Computed values

| formula | case | theory | remark | transition-state energy relative to the adsorbed reactant [eV] | reverse activation energy relative to the separately adsorbed products [eV] | apparent activation barrier, referenced to the gas-phase reactant [eV] |
|---|---|---|---|---|---|---|
| N$_{2}$O* dissociation into NO* + N* on the Rh(111) surface at an acac coverage of 1.9 nm⁻² | 1.57 nm² cell, acac: acetylacetonate | r2SCAN+rVV10//rev-vdW-DF2 | the same calculation in rev-vdW-DF2 missed its lab check on clean surfaces' barriers; the slab's lower magnetic state isn't used | 0.25 | 2.34 | -0.57 |